Simulation summary

[r2SCAN+rVV10] H/Si(100)-(2×1) with H-Si-Si-H dimers, etch step F2(g) → F (on a further Si and a further Si) + F (on the site's neighbour Si), with the surface's Si-Si parted (the first reaction of F2 near the Si-Si dimer bond of (*Si)2(*SiH)SiH; biaxially strained by -2%), cell area 1.14 nm²: dipole change Δμ per cell along the outward surface normal (adsorbed-product state minus starting surface) = -0.14 e Å
[r2SCAN+rVV10] Ge(100)-(2×1), with one H on each dimer atom, etch step (*Ge)GeH3 + *Ge-H → *Ge + *Ge + GeH4(g) (GeH4 leaving, with a neighbour's H; once the site has reacted with 2 H2), 1.28 nm² cell (remark: may include the relief of strain in an etched pit): shift in the out-of-plane dipole per cell relative to the pre-step surface (positive toward vacuum, after reaction and loss of any volatile product) = -0.04 e Å